DFT results

compound & space group & theory & formation energy from the elements [eV per atom] \\
\hline
Ba2NiPd2PtTl2In2 & Pm & DFT-r2SCAN & -0.52 \\